a-InGaZnO4, O atom (bonded to 3 In and 1 Zn; 2.61 Å from the defect) at an O vacancy holding one H (charge +1; as H on metal; the missing O was bonded to 2 In, 1 Ga and 1 Zn; nearest metals Ga at 2.0 Å, In at 2.3 Å, Zn at 2.3 Å, In at 2.4 Å and Zn at 3.3 Å); r²SCAN (remark: not checked against measurements; a learned potential made the glass; without the cell's charged background, about 0.2 eV higher per unit of positive charge; with the core hole its sign may differ); ΔEB(O 1s, initial state) with respect to the pristine-film O average: 0.71 eV; ΔEB(O 1s, initial state) with respect to the same site in the defect-free cell: 0.46 eV
a-InGaZnO (In:Ga:Zn = 4:1:1), O atom (bonded to 3 In and 1 Zn; 2.46 Å from the defect) at interstitial H (charge +1; as a hydroxyl; nearest metals Ga at 2.4 Å, In at 2.6 Å, In at 2.6 Å, In at 2.9 Å and Ga at 3.2 Å); r²SCAN (remark: not checked against measurements; a learned potential made the glass; without the cell's charged background, about 0.2 eV higher per unit of positive charge; with the core hole its sign may differ); ΔEB(O 1s, initial state) with respect to the pristine-film O average: -0.46 eV; ΔEB(O 1s, initial state) with respect to the same site in the defect-free cell: -0.06 eV
amorphous In-Ga-Zn oxide (In:Ga:Zn = 5:1:3), O atom (bonded to 4 In; 3.89 Å from the defect) at an O vacancy (charge 0; the missing O was bonded to 3 In and 1 Ga; nearest metals In at 2.0 Å, In at 2.1 Å, In at 2.3 Å, Ga at 2.6 Å and In at 3.5 Å); r²SCAN (remark: not checked against measurements; a learned potential made the glass; it may ionize in a larger cell; with the core hole its sign may differ); ΔEB(O 1s, initial state) with respect to the pristine-film O average: -0.08 eV; ΔEB(O 1s, initial state) with respect to the same site in the defect-free cell: -0.18 eV
a-InGaZnO (In:Ga:Zn = 1:1:2), O atom (bonded to 1 In and 3 Zn; 3.24 Å from the defect) at interstitial H (charge +1; as a hydroxyl; nearest metals Zn at 2.2 Å, Zn at 2.5 Å, Zn at 2.5 Å, In at 2.7 Å and Zn at 3.1 Å); r²SCAN (remark: not checked against measurements; a learned potential made the glass; without the cell's charged background, about 0.2 eV higher per unit of positive charge; with the core hole its sign may differ); ΔEB(O 1s, initial state) with respect to the pristine-film O average: 0.54 eV; ΔEB(O 1s, initial state) with respect to the same site in the defect-free cell: 0.12 eV
a-InGaZnO (In:Ga:Zn = 1:3:2), O atom (bonded to 2 Ga and 1 Zn; 3.97 Å from the defect) at interstitial H (charge +1; as a hydroxyl; nearest metals Ga at 2.3 Å, Zn at 2.4 Å, Zn at 2.7 Å, Zn at 2.7 Å and Ga at 3.2 Å); r²SCAN (remark: not checked against measurements; a learned potential made the glass; without the cell's charged background, about 0.2 eV higher per unit of positive charge; with the core hole its sign may differ); ΔEB(O 1s, initial state) with respect to the pristine-film O average: 0.47 eV; ΔEB(O 1s, initial state) with respect to the same site in the defect-free cell: 0.18 eV
non-crystalline In-Zn oxide of metal composition In:Zn = 1:3, O atom (bonded to 2 In and 2 Zn; 3.39 Å from the defect) at an O vacancy holding one H (charge -1; as H on metal; the missing O was bonded to 1 In and 3 Zn; nearest metals Zn at 1.5 Å, Zn at 2.0 Å, Zn at 2.1 Å, In at 2.1 Å and In at 3.5 Å); r²SCAN (remark: not checked against measurements; a learned potential made the glass; it may ionize in a larger cell; metals trap two of the electrons, and in HSE06 such forms are almost never as stable as charge +1; without the cell's charged background, about 0.2 eV higher per unit of positive charge; with the core hole its sign may differ); ΔEB(O 1s, initial state) with respect to the pristine-film O average: -0.14 eV; ΔEB(O 1s, initial state) with respect to the same site in the defect-free cell: -0.32 eV
a-InGaZnO (In:Ga:Zn = 2:1:1), O atom (bonded to 1 In and 3 Zn; 2.93 Å from the defect) at an O vacancy (charge 0; the missing O was bonded to 1 In, 1 Ga and 1 Zn; nearest metals Zn at 1.5 Å, Ga at 1.7 Å, In at 2.1 Å, Ga at 2.9 Å and Zn at 3.5 Å); r²SCAN (remark: not checked against measurements; a learned potential made the glass; with the core hole its sign may differ); ΔEB(O 1s, initial state) with respect to the pristine-film O average: 0.03 eV; ΔEB(O 1s, initial state) with respect to the same site in the defect-free cell: 0.01 eV
amorphous In-Ga oxide (In:Ga = 2:1), O atom (bonded to 4 In; 3.78 Å from the defect) at interstitial H (charge -1; as H on metal; nearest metals In at 1.9 Å, In at 1.9 Å, In at 2.8 Å, In at 3.0 Å and In at 3.3 Å); r²SCAN (remark: not checked against measurements; a learned potential made the glass; usually not the lowest form at this charge; includes a lasting rearrangement of the glass; without the cell's charged background, about 0.2 eV higher per unit of positive charge; with the core hole its sign may differ); ΔEB(O 1s, initial state) with respect to the pristine-film O average: 0.08 eV; ΔEB(O 1s, initial state) with respect to the same site in the defect-free cell: -0.02 eV
a-InGaZnO (In:Ga:Zn = 3:1:2), O atom (bonded to 3 In and 1 Zn; 2.41 Å from the defect) at an O vacancy (charge +2; the missing O was bonded to 2 In and 1 Zn; nearest metals Zn at 2.0 Å, In at 2.3 Å, In at 2.6 Å, Ga at 3.2 Å and Zn at 3.3 Å); r²SCAN (remark: not checked against measurements; a learned potential made the glass; without the cell's charged background, about 0.2 eV higher per unit of positive charge; with the core hole its sign may differ); ΔEB(O 1s, initial state) with respect to the pristine-film O average: 0.40 eV; ΔEB(O 1s, initial state) with respect to the same site in the defect-free cell: 0.79 eV
a-InGaZnO (In:Ga:Zn = 1:3:6), O atom (bonded to 1 In and 3 Zn; 3.16 Å from the defect) at an O vacancy (charge 0; the missing O was bonded to 1 In and 2 Zn; nearest metals Zn at 1.6 Å, Zn at 1.7 Å, In at 1.9 Å, Zn at 3.0 Å and Zn at 3.0 Å); r²SCAN (remark: not checked against measurements; a learned potential made the glass; with the core hole its sign may differ); ΔEB(O 1s, initial state) with respect to the pristine-film O average: 0.06 eV; ΔEB(O 1s, initial state) with respect to the same site in the defect-free cell: -0.14 eV
amorphous In-Ga-Zn oxide (In:Ga:Zn = 3:1:1), O atom (bonded to 2 In and 1 Ga; 3.51 Å from the defect) at interstitial H (charge +1; as a hydroxyl; nearest metals Zn at 2.5 Å, In at 2.7 Å, Zn at 2.7 Å, In at 2.8 Å and Zn at 2.8 Å); r²SCAN (remark: not checked against measurements; a learned potential made the glass; without the cell's charged background, about 0.2 eV higher per unit of positive charge; with the core hole its sign may differ); ΔEB(O 1s, initial state) with respect to the pristine-film O average: -0.45 eV; ΔEB(O 1s, initial state) with respect to the same site in the defect-free cell: -0.02 eV
amorphous In-Ga-Zn oxide (In:Ga:Zn = 4:2:3), O atom (bonded to 3 In and 1 Ga; 3.02 Å from the defect) at interstitial H (charge -1; as H on metal; nearest metals In at 1.8 Å, In at 2.0 Å, Ga at 2.1 Å, In at 2.6 Å and In at 3.5 Å); r²SCAN (remark: not checked against measurements; a learned potential made the glass; usually not the lowest form at this charge; without the cell's charged background, about 0.2 eV higher per unit of positive charge; with the core hole its sign may differ); ΔEB(O 1s, initial state) with respect to the pristine-film O average: 0.26 eV; ΔEB(O 1s, initial state) with respect to the same site in the defect-free cell: -0.16 eV
a-InGaZnO (In:Ga:Zn = 5:1:6), O atom (bonded to 2 In and 1 Zn; to 4 In without the defect; 2.53 Å from the defect) at interstitial H (charge -1; as H on metal; nearest metals In at 1.9 Å, In at 1.9 Å, In at 2.8 Å, Zn at 3.0 Å and Zn at 3.2 Å); r²SCAN (remark: not checked against measurements; a learned potential made the glass; usually not the lowest form at this charge; without the cell's charged background, about 0.2 eV higher per unit of positive charge; with the core hole its sign may differ); ΔEB(O 1s, initial state) with respect to the pristine-film O average: -0.43 eV; ΔEB(O 1s, initial state) with respect to the same site in the defect-free cell: -0.46 eV
non-crystalline In-Zn oxide of metal composition In:Zn = 1:1, O atom (bonded to 2 In and 2 Zn; 3.34 Å from the defect) at an O vacancy (charge 0; the missing O was bonded to 2 In and 2 Zn; nearest metals Zn at 1.6 Å, In at 2.0 Å, Zn at 2.1 Å, In at 2.3 Å and Zn at 3.4 Å); r²SCAN (remark: not checked against measurements; a learned potential made the glass; it may ionize in a larger cell; with the core hole its sign may differ); ΔEB(O 1s, initial state) with respect to the pristine-film O average: 0.29 eV; ΔEB(O 1s, initial state) with respect to the same site in the defect-free cell: -0.09 eV
non-crystalline In-Ga oxide of metal composition In:Ga = 1:5, O atom (bonded to 1 In and 2 Ga; 3.26 Å from the defect) at an O vacancy (charge 0; the missing O was bonded to 1 In and 2 Ga; nearest metals In at 1.5 Å, Ga at 1.8 Å, Ga at 2.5 Å, Ga at 3.4 Å and Ga at 3.7 Å); r²SCAN (remark: not checked against measurements; a learned potential made the glass; with the core hole its sign may differ); ΔEB(O 1s, initial state) with respect to the pristine-film O average: -0.17 eV; ΔEB(O 1s, initial state) with respect to the same site in the defect-free cell: -0.20 eV
a-Ga2O3, O atom (bonded to 4 Ga; 2.77 Å from the defect) at an O vacancy holding one H (charge -1; as H on metal; the missing O was bonded to 3 Ga; nearest metals Ga at 1.6 Å, Ga at 1.6 Å, Ga at 2.1 Å, Ga at 3.3 Å and Ga at 3.4 Å); r²SCAN (remark: not checked against measurements; a learned potential made the glass; metals trap two of the electrons, and in HSE06 such forms are almost never as stable as charge +1; without the cell's charged background, about 0.2 eV higher per unit of positive charge; with the core hole its sign may differ); ΔEB(O 1s, initial state) with respect to the pristine-film O average: 0.09 eV; ΔEB(O 1s, initial state) with respect to the same site in the defect-free cell: -0.21 eV
non-crystalline In-Ga oxide of metal composition In:Ga = 3:1, O atom (bonded to 3 In and 1 Ga; 2.48 Å from the defect) at interstitial H (charge -1; as H on metal; nearest metals In at 1.8 Å, In at 1.9 Å, Ga at 2.8 Å, Ga at 3.2 Å and In at 3.5 Å); r²SCAN (remark: not checked against measurements; a learned potential made the glass; usually not the lowest form at this charge; without the cell's charged background, about 0.2 eV higher per unit of positive charge; with the core hole its sign may differ); ΔEB(O 1s, initial state) with respect to the pristine-film O average: -0.12 eV; ΔEB(O 1s, initial state) with respect to the same site in the defect-free cell: -0.16 eV
non-crystalline In-Ga oxide of metal composition In:Ga = 1:1, O atom (of a hydroxyl; neighbours Ga at 2.06 Å (which has 5 O), In at 2.25 Å (5 O); H at 0.980 Å; 0.98 Å from the defect) at interstitial H (charge -1; as a hydroxyl; nearest metals Ga at 2.5 Å, In at 2.6 Å, Ga at 2.8 Å, In at 3.2 Å and In at 3.3 Å); r²SCAN (remark: not checked against measurements; a learned potential made the glass; metals trap two of the electrons, and in HSE06 such forms are almost never as stable as charge +1; without the cell's charged background, about 0.2 eV higher per unit of positive charge; with the core hole its sign may differ); ΔEB(O 1s, initial state) with respect to the pristine-film O average: -0.09 eV; ΔEB(O 1s, initial state) with respect to the same site in the defect-free cell: -0.04 eV
non-crystalline Ga-Zn oxide of metal composition Ga:Zn = 1:2, O atom (bonded to 3 Ga and 1 Zn; 2.56 Å from the defect) at an O vacancy holding two H (charge +2; as one H on metal and a hydroxyl; the missing O was bonded to 2 Ga and 1 Zn; nearest metals Ga at 1.8 Å, Ga at 1.9 Å, Zn at 2.3 Å, Zn at 2.7 Å and Zn at 3.6 Å); r²SCAN (remark: not checked against measurements; a learned potential made the glass; without the cell's charged background, about 0.2 eV higher per unit of positive charge; with the core hole its sign may differ); ΔEB(O 1s, initial state) with respect to the pristine-film O average: 0.95 eV; ΔEB(O 1s, initial state) with respect to the same site in the defect-free cell: 0.31 eV